At the HSE12s level, rhombohedral CsAgBr$_2$ [R$\bar{3}$m] (on the lattice of RbAgBr2) shows a calculated min. direct gap of 4.048 eV.

At the PET-MAD-S 1.6 (machine-learned potential) level, CdSc3Ag2 [P4/mmm] shows an elastic constant C$_{44}$ of 50.30 GPa, a ν$_{VRH}$ of 0.292, an aggregate compressional wave velocity V$_P$ of 4.457 km s⁻¹, a polycrystalline transverse sound velocity of 2.415 km s⁻¹ and a Θ$_D$ (elastic) of 292.6 K.

At the GGA-PBEsol level, hexagonal Sc$_2$TeSe [P6$_3$/mmc] (remark: without LO-TO splitting) shows a highest Γ-point phonon frequency of 266 1/cm.

At the HSE level, rhombohedral Pb$_3$MgS$_4$ [R$\bar{3}$m] shows a calculated band gap E$_g$ of 0.8 eV.